DFT results

When a neutral O-site vacancy in H2Cu3O2F4 in P2_1/c, #14 (44-atom cell) is calculated with DFT-r2SCAN (remark: not the ground state; doubtful: the result may have an error that comes from the set-up or the analysis), the avg. 1NN radial relaxation around the defect (+ outward, − inward) is 0.621 Å. We ran DFT-PBEsol on a neutral O-site vacancy (site 9 of 10) in CuLi6B4O10 in P1, #1 (42-atom cell) and found that its avg. 1NN radial relaxation around the defect (+ outward, − inward) is -0.647 Å and its maximum atomic displacement in the host lattice is 1.450 Å. We ran DFT-HSE06 on a neutral Bi antisite on the La site in BiLaRb2S4 in P2/m, #10 (32-atom cell) and found that its avg. 1NN radial relaxation around the defect (+ outward, − inward) is -0.041 Å and its maximum atomic displacement in the host lattice is 0.046 Å. When a neutral Ti antisite on the Co site (site 2 of 3) in Co9WTi2 in R3m, #160 (36-atom cell) is calculated with DFT-r2SCAN, the avg. 1NN radial relaxation around the defect (+ outward, − inward) is 0.053 Å and the maximum atomic displacement in the host lattice is 0.181 Å. We ran DFT-r2SCAN on a neutral Hf-site vacancy (site 2 of 2) in NbHf4C5 in C2/m, #12 (30-atom cell) and found that its avg. 1NN radial relaxation around the defect (+ outward, − inward) is 0.117 Å and its maximum atomic displacement in the host lattice is 0.122 Å. When a neutral W-site vacancy (site 2 of 3) in W3Ti2C2N3 in P3m1, #156 (40-atom cell) is calculated with DFT-PBEsol, the avg. 1NN radial relaxation around the defect (+ outward, − inward) is 0.087 Å and the maximum atomic displacement in the host lattice is 0.533 Å. When a neutral Au-site vacancy in AuCaBa2 in P4/mmm, #123 (32-atom cell) is calculated with DFT-r2SCAN, the avg. 1NN radial relaxation around the defect (+ outward, − inward) is 0.058 Å and the maximum atomic displacement in the host lattice is 0.058 Å. We ran DFT-r2SCAN on a neutral As-on-P antisite in Al2PAs in R-3m (32-atom cell) and found that its avg. 1NN radial relaxation around the defect (+ outward, − inward) is 0.053 Å and its maximum atomic displacement in the host lattice is 0.061 Å.